First-principles data

compound, symmetry, system, theory, remark, result
NbVB₄, "Immm, no. 71", -, WC, doubtful: it includes the strain energy of another functional's geometry, energy of mixing from NbB2 and VB2 in the P6/mmm structure 27.64 meV/atom
Ti₂CO₂, "I-4m2, no. 119", -, PBE+D3(BJ), -, lattice constant a 3.274 Å; lattice constant c 11.71 Å
Zr₄C₃N, "Pm-3m, no. 221", "neutral Zr vacancy (V_Zr) (next to 4 C and 2 N), 32 atoms per supercell, pure elements as reference", DFT-PBEsol, -, formation energy 7.42 eV
Ti₃HfCN₃, "P4/mmm, no. 123", "neutral C vacancy (V_C), 32-atom supercell", DFT-PBE, -, mean outward shift of the defect site's first shell of neighbours 0.081 Å; largest shift of a host atom 0.106 Å
In₄AlP₃As₂, "R3m, no. 160", "Zn incorporated on the In sublattice (Zn_In) (site 4 of 4), with 25% zinc", DFT-PBEsol, -, lattice constant a 4.081 Å; lattice constant c 50.09 Å; mean distance from the doped site to its 4 nearest neighbours 2.437 Å; change in volume per atom -5.160 %
HfNbCN, "P3m1, no. 156", -, PW91, -, density of states within about 0.4 eV of the Fermi level 0.195 states/eV per atom
Ga₃Al₂NP₄, "R3m, no. 160", "(11-20) facet, d_slab = 3.7 Å", DFT-PBE, -, electron affinity 3.57 eV
SnSiO₄, -, "(100) film, approximately 9 Å thick, indexed in the unit cell of the ordered structure", DFT-PBE, -, lattice constant a 4.526 Å; lattice constant b 5.974 Å; mean distance to the nearest neighbour 1.767 Å; height between the outermost atoms 8.826 Å
Mg3ZnO4, Pm-3m, -, DFT-PBEsol, doubtful: it includes the strain energy of another functional's geometry, energy of mixing from ZnO and MgO in the Fm-3m structure -7.375 meV/atom
SnSiS2Se2, -, sheet, DFT-PBEsol, doubtful, ionization energy 5.91 eV
fcc barium, -, -, DFT-r2SCAN, -, density of states within about 0.2 eV of the Fermi level 1.456 states/eV per atom; mean Fermi velocity 2.243 10⁵ m/s
θ-Al₂Cu, "I4/mcm, no. 140", "neutral Cu vacancy (V_Cu), Cu-rich environment, 24 atoms per supercell", DFT-PBE, -, formation energy 1.04 eV
K₄Na₄O₂I₃Cl, "Amm2, no. 38", -, DFT-PBEsol, doubtful: it relaxed to a cell whose proportions differ from the given one's by over 8%, volume 29.3 Å³/atom
Hg₅SeTe₄, "Cm, no. 8", "(010) facet, d_slab = 6.8 Å", PBE+D3(BJ), doubtful: it includes the strain energy of another functional's geometry, surface energy 0.32 J/m2
WMo₃S₈, "Pmm2, no. 25", "neutral S self-interstitial (Sᵢ), 24 atoms per supercell, pure elements as reference", PBE+D3(BJ), -, formation energy 2.83 eV
Ca₃P₂O₈, "R-3m, no. 166", "neutral Ca vacancy (V_Ca) (10-fold site), 52-atom supercell", DFT-PBEsol, -, mean outward shift of the defect site's first shell of neighbours 0.098 Å; largest shift of a host atom 0.441 Å